- wide sample 6 of the a-Ti0.50(Si,Ge)0.50/Si0.5Ge0.5 interface with the Ge atom at film site 20 replaced by Sb (coordination shell of 7 Ti, 1 Ge and 1 Si): HSE06 with spin–orbit coupling segregation energy with respect to a bulk site -0.622 eV, change in electron barrier height (ΔΦB,n) -0.00483 eV